First-principles data

1. BaRhS2 in No. 63: r²SCAN+rVV10 magnetic moment at the Rh site 0.19 μB, magnetic moment at the S site 0.04 μB
2. FeNi14Sb in No. 123: r²SCAN magnetic moment at the Fe site 3.22 μB
3. K2NpBr6 in P-31m: r²SCAN+rVV10 magnetic moment at the Np site 2.97 μB
4. Y2Cu2Sn in No. 71: r²SCAN magnetic moment at the Y site 0.14 μB
5. Ba3AgBi6Se13 in No. 11: r²SCAN+rVV10 magnetic moment at the Ag site 0.17 μB
6. Cs2RbMnO4 in No. 44: r²SCAN+U magnetic moment at the Mn site 1.56 μB
7. V6Mn5Ge in No. 71: r²SCAN magnetic moment at the Ge site -0.07 μB
8. Fe2NiPtN in P4/mmm: r²SCAN magnetic moment at the Fe site 2.78 μB, magnetic moment at the Ni site 0.35 μB, magnetic moment at the Pt site 0.44 μB, magnetic moment at the N site 0.04 μB
9. MgPaBr6 in C2/m: r²SCAN+rVV10 magnetic moment at the Pa site 0.97 μB
10. La2CuFeO6 in No. 12: r²SCAN+U magnetic moment at the Cu site -0.87 μB, magnetic moment at the Fe site 3.75 μB
11. Y3Fe3Bi in P63/m: r²SCAN magnetic moment at the Y site -0.21 μB, magnetic moment at the Fe site 2.66 μB, magnetic moment at the Bi site 0.05 μB
12. TaFe2Pt in I-4m2: r²SCAN magnetic moment at the Ta site -0.47 μB, magnetic moment at the Pt site 0.03 μB
13. Pu2ClF4 in No. 166: r²SCAN+U magnetic moment at the Pu site 4.84 μB
14. Sc8IrIn2 in No. 71: r²SCAN magnetic moment at the Ir site -0.06 μB, magnetic moment at the In site -0.07 μB
15. Mn3WO6 in No. 146: r²SCAN+U magnetic moment at the W site 0.10 μB
16. Rb3NaSc2Cl9 in No. 164: r²SCAN+rVV10 magnetic moment at the Sc site 0.33 μB